First-principles data

Within GGA-PBE, CuZn (space group Pm-3m) (on the lattice of AuZn) is found to have a compression modulus of 29 GPa. Experiment gives unstrained CuZn (phase not stated) a bulk modulus of 116.2 GPa (293 K, cubic, from single-crystal elastic constants). Within PET-OMAD-S (machine-learned potential), ZnC2Se2 (space group Pc, no. 7) is found to have a compression modulus of 68 GPa. Within GGA-PBE, Rb2MoO4 (space group Fd-3m, no. 227) is found to have a compression modulus of 37 GPa. Bi3Sb5 (space group R3m, no. 160) was studied in LDA, where its compression modulus equals 46 GPa. Within PET-OMat-S (machine-learned potential), HfSn5N8 (space group I-4) is found to have a compression modulus of 100 GPa. Within PET-OMat-S (machine-learned potential), InGaAsP (space group Pmn21) is found to have a compression modulus of 60 GPa. Ge3C (space group Cm) was studied in PET-MAD-S 1.6 (machine-learned potential), where its compression modulus equals 102 GPa. Within SevenNet-0 (machine-learned potential), Ba2SnPbO6 (space group P4/mmm, no. 123) is found to have a compression modulus of 115 GPa. Within r²SCAN, RhAl (space group R-3m, no. 166) is found to have a compression modulus of 189 GPa. Within SevenNet-l3i5 (machine-learned potential), Na3Fe3GeO8 (space group P2/m, no. 10) is found to have a compression modulus of 100 GPa. Within r²SCAN, KBi2 (space group Fd-3m) is found to have a compression modulus of 32 GPa. ordered Cd0.2Zn0.8S (space group R3m, no. 160) was studied in PET-OMat-S (machine-learned potential), where its compression modulus equals 65 GPa. Within GGA-PBE, Pb2FeH6 (space group Fm-3m, no. 225) is found to have a compression modulus of 53 GPa. Within GGA-PBE, Heusler Co2FeSi is found to have a compression modulus of 204 GPa. Mo3TlN (space group Pm-3m, no. 221) was studied in r²SCAN, where its compression modulus equals 245 GPa. In3GaAl2Sb6 (space group P-4m2) was studied in MACE-MPA-0 (machine-learned potential), where its compression modulus equals 46 GPa.